DFT results

According to r²SCAN+rVV10, one Kr atom in amorphous Zr2Al2O7 (at one cell's lowest site, centred 1.76 Å from the nearest atom of the undisturbed glass, closest contact Kr to O 2.67 Å, at rest) (remark: a learned potential made the glass; bonds of the glass change) has an ω_harm of the guest (highest mode, fixed host) of 190 1/cm, a harmonic wavenumber ν̃ of the 2nd highest guest mode in a rigid glass matrix of 150 1/cm and a 3rd largest harmonic wavenumber of the guest species with the host immobilized of 140 1/cm. At the HSE06 (partly with r²SCAN force constants) + T-matrix and Boltzmann transport level, a N-on-O substitution in monoclinic HfO₂ in P2₁/c (O3c site, q = +4, 1 unpaired e⁻, off-site N (interstitial-like, next to a vacancy), no phonon–free-carrier scattering, nd = 1×10^20 cm⁻³, orientation-averaged) (remark: the same calculation in r2SCAN missed its lab check on dopants that give free carriers; the defect's scattering is probably a little low; leaves out scattering by the defect's spin or reorientation; the host's anharmonic force constants fit less well than usual) shows a κ_lat at room temperature with the defect modeled as a pure force-constant perturbation of 9.49 W/m·K. At the DFT (r2SCAN) level, Ru on Si's site in 4H-SiC in P63mc (4H polytype, hexagonal (h) Si site, charge +1, 1 unpaired electron) (remark: rough, as its electronic state depends on the k-points; sensitive to a small gap between the defect's levels) shows an on-site force constant of Ru along the softest direction of 19.7 eV/Å², an on-site force constant of Ru along the intermediate principal axis of 20.2 eV/Å² and a largest eigenvalue of the on-site force-constant matrix of Ru of 28.4 eV/Å². At the transition-state theory on ωB97M-V//r²SCAN+rVV10 level, the reaction Ga(C2H5)2* → GaH(C2H5)* + C2H4(g) (β-hydride elimination; the group's β H atom goes to the Ga atom that bore the alkyl) at the two atoms of one dimer (Ge-Ga(C2H5)2 and Ge-H) on otherwise H-saturated Ge(001)(2×1) (in-plane supercell area 2.56 nm²) (remark: not checked against measurements) shows a log10 k (k in s⁻¹) at 300 °C of 0.1, a log10 k (k in s⁻¹) at 400 °C of 2.0 and a log10 k (k in s⁻¹) at 500 °C of 3.4. At the r²SCAN with HSE06 band edges level, a Ce-on-Ga substitution in zinc-blende GaP in F4̄3m (at the chemical-potential limit giving the lowest formation energy, Δμ(Ce) = -3.47 eV, Δμ(Ga) = -0.95 eV (elemental references)) (remark: not checked against measurements) shows a charge-state +1 formation energy (EF at the VB maximum) of 2.55 eV, a charge-state 0 formation energy (EF at the VB maximum) of 3.10 eV, a charge-state -1 formation energy (EF at the VB maximum) of 5.51 eV, a charge-state -2 formation energy (EF at the VB maximum) of 8.22 eV and a formation energy with the Fermi level at midgap of 3.10 eV. At the RPBE//rev-vdW-DF2 level, HCl adsorbed on Ni-terminated δ-Ni2Si(100) (axes b < a < c) precovered with 9.6 SiCl per nm² (1.05 nm² cell) (remark: the same calculation in rev-vdW-DF2 missed its lab check on clean surfaces) shows an E_ads (negative if bound) of 0.07 eV. According to DFT (r2SCAN), a Zn atom (neighbours O at 1.94, 1.99, 2.00 and 2.02 Å; nearest metal Zn at 2.83 Å; 3.67 Å from the defect) at an O vacancy (charge +1; the missing O was bonded to 2 In and 1 Zn; nearest metals In at 2.1 Å, Zn at 2.4 Å, Zn at 2.8 Å, Zn at 3.7 Å and Ga at 4.0 Å) in low-density a-InGaZnO₄ (ρ = 4.75 g/cm³) (remark: not checked against measurements; a learned potential made the glass; the isotropic part lacks core polarization; this form is never the stable one in HSE06) has an A_iso(⁶⁷Zn) of 12.6 MHz, a smallest-magnitude principal value of the ⁶⁷Zn hyperfine tensor of 11.9 MHz, an intermediate-magnitude principal value of the ⁶⁷Zn hyperfine tensor of 12.1 MHz and a ⁶⁷Zn HFC tensor principal value of greatest magnitude of 13.7 MHz. At the ωB97M-V/SMD//B3LYP-D4 with no outer waters and a literature proton hydration energy level, the reaction [Sr(C₃H₃O₄)(H₂O)₆]⁺ + H₂O = [Sr(C₃H₂O₄)(H₂O)₇] + H⁺ in water (ligand, in any protonation state: malonate) (remark: this method missed its lab check; the method's mean absolute error on like measurements is 4.1 log units) shows an acidity constant pK_a at 25 °C of 5.8 and a standard molar Gibbs energy of reaction at 25 °C of 33.3 kJ mol⁻¹. According to DFT (r2SCAN), an α-In₂Se₃-type Ga₂Se₃ monolayer (at -1% biaxial strain, in a form with both metals fourfold, on the polar form's lattice) (remark: not checked against measurements) has a total energy minus that of the polar structure of 35.65 meV per 5-atom cell. At the DFT (r2SCAN) level, GaSb in F4̄3m (tensile axis ∥ [211], all other σij = 0) shows a relative change in volume ΔV/V0 under 15% tensile strain of 9.0 %, a relative change in volume ΔV/V0 under 17.5% tensile strain of 10.5 %, a relative change in volume ΔV/V0 under 19.1% tensile strain of 11.7 %, a relative change in volume ΔV/V0 under 20% tensile strain of 12.4 %, a relative change in volume ΔV/V0 under 21.2% tensile strain of 13.1 % and a relative change in volume ΔV/V0 under 22.5% tensile strain of 14.4 %. According to r²SCAN with half a core hole, an O atom (neighbours Ga at 1.94 Å (which has 3 O), Zn at 2.01 Å (4 O), Ga at 2.03 Å (4 O), Ga at 2.05 Å (5 O); 2.3 Å from the defect) at an O vacancy (charge 0; the missing O was bonded to 3 Ga; nearest metals Ga at 1.5 Å, Ga at 1.6 Å, Ga at 2.1 Å, Ga at 3.6 Å and Ga at 3.7 Å) in amorphous Ga-Zn-O with Ga:Zn = 5:1 (smeared by 1 eV, energy axis anchored to the peak position measured for ZnO) (remark: such values missed their lab check; a learned potential made the glass) has an oxygen K-edge XAS onset (0.25 Mb cross-section threshold) of 532.08 eV, a center of mass of the O K-edge XAS spectrum between 528 and 548 eV of 539.19 eV, an energy of the 1st of 4 peaks in the oxygen K-edge X-ray absorption spectrum of 535.2 eV, an O K-edge photoabsorption peak location (no. 2 of 4) of 537.0 eV, an O K-edge absorption peak energy (3rd of 4 peaks) of 539.6 eV and an O K-edge XAS peak position (4th of 4 peaks) of 542.1 eV. At the LAK on r²SCAN geometries level, an O atom (bonded to 4 Zn; 3.22 Å from the defect) at interstitial H (charge -1; as H on metal; nearest metals Zn at 1.7 Å, Zn at 1.7 Å, Zn at 2.6 Å, Zn at 2.7 Å and Zn at 2.9 Å) in amorphous In-Zn-O with In:Zn = 1:2 (remark: such values missed their lab check; a learned potential made the glass; usually not the lowest form at this charge; includes a lasting rearrangement of the glass) shows a ¹⁷O QCC (C_Q) of -1.82 MHz. At the HSE06 on r²SCAN geometries level, an O atom (bonded to 1 Ga and 2 Zn; 2.75 Å from the defect) at an O vacancy holding two H (charge 0; as two H on metals; the missing O was bonded to 1 Ga and 3 Zn; nearest metals Ga at 1.6 Å, Zn at 2.1 Å, Zn at 2.2 Å, Zn at 3.0 Å and Zn at 3.5 Å) in amorphous Ga-Zn-O with Ga:Zn = 1:5 (remark: such values missed their lab check; a learned potential made the glass; includes a lasting rearrangement of the glass; the sign means little, as η is near 1) shows a ¹⁷O QCC (C_Q) of 4.86 MHz. According to B2GP-PLYP-D3(BJ)//ωB97X-D3(BJ), the gas-phase ion-pair formation e⁻ + In(NMe2)3 → In(NMe2)2⁻ + NMe2⁺ (rearranged) + e⁻ (remark: not checked against measurements) has an Eth (thermochemical, 0 K) of 6.07 eV. According to rev-vdW-DF2 on r²SCAN+rVV10 geometries, one Kr atom in amorphous-phase Al₃O₃N (most stable location in one simulation box, center-to-nearest-atom distance in undisturbed glass: 2.11 Å, shortest contact: Kr···O 2.55 Å) (remark: not checked against measurements; a learned potential made the glass) has an insertion energy (from the gas phase, negative when bound) of 2.89 eV. According to DFT-PBEsol, single-layer α-In₂Se₃-structured Ga₂SSe₂ with atomic planes Se/Ga/S/Ga/Se from the bottom up (optimized from a polar initial structure, lower metal tetrahedrally and upper metal octahedrally coordinated) (remark: not checked against measurements) has a lattice parameter of 3.726 angstrom, a geometric thickness (between the outermost planes of atomic centers) of 6.10 angstrom, a signed height of the middle anion over the average metal z of 0.357 angstrom, a 2D polarization Pz (+z upward, normal to the layers) of -11.48 pC/m and a step in the planar-averaged electrostatic potential, upper vacuum minus lower of -1.296 V. According to transition-state theory on rev-vdW-DF2//r²SCAN+rVV10, the etch step (*Si)(*SiH)2Si• + SF4(g) → (*Si)(*SiH)2SiF + SF3(g) (the dangling bond taking F from SF4) on hydrogen-terminated silicon (110) with one Si-H bond per top-layer atom (A_cell = 1.25 nm²) (remark: r2SCAN+rVV10 missed its lab check on barriers; semilocal DFT tends to lower or remove radicals' barriers) has a log₁₀[r(1 Torr, 25 °C)/s⁻¹] for reaction from the gas phase (r per free site) of 3.9, a log₁₀[r(1 Torr, 250 °C)/s⁻¹] for reaction from the gas phase (r per free site) of 3.0, a log₁₀[r(1 Torr, 600 °C)/s⁻¹] for reaction from the gas phase (r per free site) of 2.8, a common logarithm of the rate coefficient in s⁻¹ for crossing the barrier from the adsorbed state at 25 °C of 8.3, a common logarithm of the rate coefficient in s⁻¹ for crossing the barrier from the adsorbed state at 250 °C of 10.3 and a common logarithm of the rate coefficient in s⁻¹ for crossing the barrier from the adsorbed state at 600 °C of 11.4. According to r²SCAN+rVV10, the band of the Si-O stretch of OH bonded to Si (mixed with the motion of the slab's own bonds; bend of OH bonded to Si; the 2nd highest in wavenumber of 3 such; 2 modes per cell) at the reacting site after the step O-H* + HfCl4 → O-HfCl3* + HCl on α-quartz SiO2(10-10) with 7.6 vicinal silanols per nm² (1.3 nm² cell) (remark: the product may have lower forms) has a mean length of the bonds involved in the stretch of 1.630 angstrom and a k∥ (Cartesian, interatomic, along the bond) of 25.7 eV/Å². According to DFT (r2SCAN), a pair made of a Se-on-As substitution and a Be-on-Ga substitution in zinc-blende GaAs (charge 0, C3v symmetry, atom: the defect's Be, with 3 As and 1 Se as neighbours) has an Einstein frequency along the stiffest axis (all other atoms fixed) of 472 1/cm, an Einstein-oscillator wavenumber ν̃_E for one atom vibrating along its second-stiffest axis in an otherwise rigid lattice of 472 1/cm and an Einstein wavenumber along the softest principal axis (all other atoms fixed) of 357 1/cm. According to r²SCAN+rVV10//rev-vdW-DF2, the reaction Ir(C2H4)2(Cp)* → Ir(cyclo[CCHCHCHCH])(C2H4)2* + H* on Ir(211) (remark: the same calculation in rev-vdW-DF2 missed its lab check; an adsorbate's ring lies on the surface, and has nearly left its metal; the barrier may be far too high, as the path may not begin at the reactant's lowest pose; it probably has a faster way to split) has a reaction barrier measured from the adsorbed reactant of 1.07 eV. According to RPBE//rev-vdW-DF2, CH₃CH(CH₃)OH* → CH₃CH(CH₂)OH* + H* on Mo(110) already carrying 1.8 × 10¹⁴ CH₂CHCHCH₂/cm² (slab cell with a surface area of 1.12 nm²) (remark: the layer has a lower arrangement that the search missed; the reactant is unbound in this method, so this means little) has a reaction barrier measured from the adsorbed reactant of 0.84 eV. At the DFT (r2SCAN) level, an O atom (bonded to 4 In; 2.51 Å from the defect) at interstitial H (charge +1; as a hydroxyl; nearest metals In at 2.6 Å, In at 2.6 Å, In at 2.6 Å, In at 2.8 Å and Zn at 2.8 Å) in amorphous In-Zn-O with In:Zn = 5:1 (remark: such values missed their lab check; a learned potential made the glass; includes a lasting rearrangement of the glass; the sign means little, as η is near 1) shows a ¹⁷O QCC (C_Q) of 1.39 MHz and a quadrupolar asymmetry parameter ηQ of 0.96. At the DFT (r2SCAN) level, an In atom (bonded to 5 O; 3.79 Å from the defect) at an O vacancy holding one H (charge -1; as H on metal; the missing O was bonded to 1 In and 2 Zn; nearest metals Zn at 1.7 Å, Zn at 1.9 Å, In at 2.1 Å, Zn at 3.3 Å and Zn at 3.5 Å) in amorphous In-Zn-O with In:Zn = 1:1 (remark: such values missed their lab check, which had only other elements; a learned potential made the glass; it may ionize in a larger cell; metals trap two of the electrons, and in HSE06 such forms are almost never as stable as charge +1) shows a ¹¹⁵In C_Q of -150 MHz and a quadrupolar asymmetry parameter ηQ of 0.36. According to DD-PBE0, one F atom replacing one O atom in amorphous Ga-Zn oxide (Ga:Zn atomic ratio 1:2) (Fermi energy set to the CBM, with respect to ½F₂ and ½O₂) (remark: a learned potential made the glass; not checked against measurements) has a formation energy standard deviation among defect sites, charge +1 of 0.33 eV. At the r²SCAN+rVV10 level, W(NtBu)2(NMe2)2 adsorbed on hydroxylated bixbyite In2O3(111), with 3.4 bridging OH per nm² (associative (non-dissociative) adsorption at 0.56 nm⁻²) (remark: a bond of the surface opens) shows a total Bader charge summed over the adsorbate atoms, net of nuclear charge of 0.10 e and a shift in the local vacuum level above the surface upon adsorption of -0.30 eV. At the B2GP-PLYP-D3(BJ)//ωB97X-D3(BJ) level, gaseous SMe (name: methanethiyl radical) (remark: not checked against measurements) shows an AIE (cation rearranges) of 7.91 eV. According to HSE06 on r²SCAN geometries, an O atom (bonded to 1 In and 2 Ga; 3.98 Å from the defect) at interstitial H (charge +1; as a hydroxyl; nearest metals In at 2.4 Å, Ga at 2.4 Å, Ga at 2.5 Å, In at 2.6 Å and In at 3.8 Å) in amorphous In-Ga oxide (In:Ga = 1:1) (remark: such values missed their lab check; a learned potential made the glass) has a ¹⁷O QCC (C_Q) of 5.42 MHz. According to harmonic transition-state theory on r²SCAN+rVV10//rev-vdW-DF2, the reaction Co(CO)₃(NO)* → Co(CO)₂(NO)* + CO* on Si-terminated CoSi₂(111) whose surface already holds 2.7 N(CH₃)₂ per nm² (slab cell with a surface area of 1.12 nm²) (remark: the same calculation in rev-vdW-DF2 missed its lab check on clean surfaces' barriers; DFT didn't follow the whole path; may be too fast, as any rise to the separated fragments isn't counted) has a log10 k_fwd (s⁻¹) at 200 °C of 7.2, a log10 k_fwd (s⁻¹) at 300 °C of 7.8 and a log10 k_fwd (s⁻¹) at 400 °C of 8.2. According to ωB97M-V/SMD//B3LYP-D4, the aqueous cleavage of the Sn-N bond of SnF3-NHSn(OH)3 (a cluster model of the oxidised surface of a nitride of Sn) by H3PO4 (3 further explicit waters, etchant at 1 mol/L, a path on which the metal first binds the new group) (remark: this method missed its lab check; includes the metal's uptake of water; the metal may hold too few waters; forms with a further bridge, which can be much lower, were left out) has a G_rel of the reactant complex (RC) at 25 °C, with the infinitely separated reactants set to zero of -164.7 kJ mol⁻¹, a Gibbs free energy of the first transition state (Sn-O bond formation) relative to the separated reactants at 25 °C of -139.9 kJ mol⁻¹, a relative Gibbs energy ΔG of the intermediate (bond uncleaved, incoming non-water group bound to the metal, 25 °C, separated reactants as zero) of -184.7 kJ mol⁻¹, a G_rel(TS2) at 25 °C (Sn–N bond rupture, isolated reactants = 0) of -97.2 kJ mol⁻¹ and a ΔG of the product complex vs. separated reactants (25 °C) of -203.4 kJ mol⁻¹. According to hybrid DFT (HSE06), a pair made of a Ti-on-Zr substitution and a Si-on-Zr substitution in monoclinic ZrO₂ (charge +1, spin 1/2, about C1 symmetry, nucleus: Zr with 7 O at 2.02 to 2.46 Å, 2.12 Å from the atom with the most spin) (remark: a lower, rearranged state exists; the isotropic part lacks core polarization) has an axial hyperfine parameter b of ⁹¹Zr (defined by A∥ = a + 2b) of 0.73 MHz. According to DFT (r2SCAN), In-doped antipolar orthorhombic Pbca ZrO₂ with 6.25% In on the cation sites and 1.56% charge-compensating O vacancies on the O sites (lattice-matched to the polar phase's (111) plane under 0% biaxial strain, own minimum-energy orientation, cation disorder from a single Zr₃₀In₂O₆₃ SQS) (remark: not checked against measurements) has a total energy difference with respect to the Pca2_1 ferroelectric film of -7.0 meV per formula unit. At the PBEsol on r²SCAN geometries level, a Pt-on-Mo substitution in MoN in Pnma (remark: not checked against measurements; the perfect host can distort, which makes this less sure) shows a heat of solution of platinum (references: bulk Pt and bulk Mo) of 3.93 eV.